Calculated properties

MoS2 (6L, AbA-BcB-AbA-BcB-CaC-BcB) (stacking sequence read from the bottom up, capital letters denote anions) was studied in r2SCAN+rVV10 (remark: not checked against measurements), where its layer-resolved CBM weight (layer 5, numbered bottom to top) equals 0.00 % and its layer-resolved CBM weight (layer 6, numbered bottom to top) equals 0.00 %.